sodium monophosphide, (001) film, thickness of about 10 Å, with substitution of the outermost Na by Li by vdW-DF => calculated E<sub>gap</sub> 1.5 eV
InGa3P3Sb in P3m1, (11-20) surface, 10.1 Å film by hybrid DFT (HSE06) => calculated minimum vertical band gap 1.618 eV
NaBeP (sodium beryllium phosphide) in P4/nmm by PBEsol+D3(BJ) => formation energy from the elements -0.5 eV/atom
intermetallic RuRh<sub>2</sub> in P-3m1, (11-20) surface, slab thickness = 4.0 Å by DFT (r2SCAN) => average nearest-neighbor distance 2.501 Å, slab thickness d between the centres of the outermost atoms 2.485 Å, smallest interatomic separation 2.393 Å
ordered LuSe<sub>0.75</sub>S<sub>0.25</sub> in Pm-3m by DFT-PBEsol => near-Fermi-level density of states (DOS, window half-width ≈ 0.4 eV) 0.458 states/eV per atom
Mg<sub>4</sub>PtSi<sub>2</sub> (magnesium platinum silicide) in R-3m, (11-20) surface, slab thickness = 8.8 Å by r2SCAN+SOC => WF 3.9 eV
disodium hexachloropalladate, neutral Na<sub>Pd</sub> in a sheet, supercell size: 36 atoms by hybrid DFT (HSE06) => E<sub>vac</sub> − E<sub>CBM</sub> 7.9 eV
Ni<sub>5</sub>O<sub>8</sub> (nickel oxide) in C2/m, (100) surface, slab thickness = 13.5 Å by hybrid DFT (HSE06) (remark: not the ground state) => surface energy σ 0.6 J m-2
In<sub>2</sub>GeS in I-42d, (110) surface, slab thickness = 8.5 Å by DFT-PBEsol => E<sub>vac</sub> − E<sub>CBM</sub> 4.0 eV
K<sub>8</sub>NaLi<sub>3</sub>P<sub>4</sub> (potassium sodium lithium phosphide) in Imm2 by DFT (LDA) (remark: doubtful: it includes the strain energy of another functional's geometry) => formation energy from the elements -0.4 eV/atom
intermetallic MgSc<sub>5</sub>Pt<sub>4</sub> in P4/mmm, (101) surface, slab thickness = 9.8 Å by HSE12s => near-Fermi-level density of states (DOS, window half-width ≈ 0.2 eV) 0.580 states/eV per atom
intermetallic Cu<sub>3</sub>Al in P6<sub>3</sub>/mmc by PET-OMat-S (machine-learned potential) => formation energy from the elements -0.2 eV/atom [measured: Cu3Al (phase not stated): formation enthalpy -16.8 kcal/mol (298 K)]
ZrAuGa2 in P4/mmm, Cd substituting for Ga, 1 in 16 by DFT (r2SCAN) => cell parameter a 4.200 Å, unit-cell edge length c 3.998 Å, mean distance between the dopant and its 12 nearest neighbours 2.950 Å, change in average atomic volume 0.981 %
Sr<sub>5</sub>N<sub>2</sub>Se<sub>2</sub> in C2/m by DFT (LDA) => electron effective mass m* 0.23 m₀
Pd<sub>4</sub>CoCu<sub>3</sub>O<sub>8</sub> (palladium cobalt copper oxide) in R-3m by DFT-PBEsol (remark: doubtful) => formation energy from the elements -0.6 eV/atom
hawleyite (cadmium monosulfide), Ti<sub>Cd</sub>, substitution level 1/16 by mTASK => calculated largest spacing between adjacent energy levels near the Fermi level 2.098 eV, calculated HOMO-LUMO energy gap ΔE<sub>HL</sub> 0.886 eV [measured: undoped CdS (sphalerite, F-43m): band gap 2.42 eV (298 K)]
BaAs2Te2Se6 in P-1, (110) surface, 8.6 Å film by DFT-PBEsol => calculated E<sub>gap</sub> 0.8 eV
BeCdZnTe3 in P3m1, (11-20) surface, 4.3 Å film by hybrid DFT (HSE06) => calculated minimum vertical band gap 3.237 eV
A15 V<sub>3</sub>Pd, Si<sub>V</sub>, substitution level 1/24 by BEEF-vdW => near-Fermi-level density of states (DOS, window half-width ≈ 0.4 eV) 1.276 states/eV per atom
B-ditantalum pentoxide, Zn<sub>Ta</sub>, substitution level 1/12 by DFT-PBEsol => max. atomic spin moment m<sub>s</sub> 0.792 μB
CaBiO<sub>2</sub>Cl in P2<sub>1</sub>/m, (001) surface, slab thickness = 14.9 Å by GW (G₀W₀@PBE) (remark: doubtful) => calculated E<sub>gap</sub> 5.2 eV
intermetallic Sr<sub>6</sub>AgIn in C2/m, neutral H<sub>i</sub>, supercell size: 32 atoms, reference: pure elements by hybrid DFT (HSE06) (remark: doubtful: it includes the strain energy of another functional's geometry) => energy of formation -0.7 eV
intermetallic AgCuGa<sub>4</sub> in P4/mmm, (101) surface, slab thickness = 10.2 Å by DFT-PBEsol => surface energy σ 0.9 J m-2
intermetallic Co<sub>8</sub>Al in I4/mmm, (100) surface, slab thickness = 11.1 Å by hybrid DFT (HSE06) (remark: doubtful: it includes the strain energy of another functional's geometry) => surface energy σ 2.4 J m-2
HfTiSnS6, neutral Ti vacancy in a sheet, 36-atom cell by DFT-PBEsol => calculated largest spacing between adjacent energy levels near the Fermi level 0.588 eV, calculated HOMO-LUMO energy gap ΔE<sub>HL</sub> 0.588 eV
intermetallic CaPt<sub>2</sub>Ga<sub>2</sub> in I4/mmm, (100) surface, slab thickness = 4.1 Å by MS-B86bl => WF 3.5 eV
ScBiS<sub>2</sub> (scandium bismuth sulfide), (010) film, ~7 Å slab cut parallel to {11-20} of the hexagonal parent structure, with La occupying the outermost Sc sites by DFT-PBEsol (remark: doubtful: the cells may differ in a second way, such as a distortion that only some of them made, so their differences needn't come from the stated change) => E<sub>vac</sub> − E<sub>CBM</sub> 2.9 eV
intermetallic Ta<sub>2</sub>Cr in I4/mmm, (001) surface, slab thickness = 14.5 Å by DFT (r2SCAN) => average nearest-neighbor distance 2.641 Å, slab thickness d between the centres of the outermost atoms 12.57 Å, smallest interatomic separation 2.592 Å
intermetallic ZrTaAu<sub>8</sub> in Cmmm by DFT (r2SCAN) => near-Fermi-level density of states (DOS, window half-width ≈ 0.4 eV) 0.487 states/eV per atom
intermetallic CaGa<sub>2</sub>Sn in Pnma by DFT (r2SCAN) => near-Fermi-level density of states (DOS, window half-width ≈ 0.4 eV) 0.232 states/eV per atom
InAlTe<sub>3</sub> (indium aluminum telluride) in P2<sub>1</sub>/c, (010) surface, slab thickness = 16.2 Å by TASK (remark: doubtful: the cells may differ in a second way, such as a distortion that only some of them made, so their differences needn't come from the stated change) => ionisation energy 5.8 eV
CsRb3Sn4Bi4 in Cm by DFT-PBEsol => formation energy from the elements -0.3 eV/atom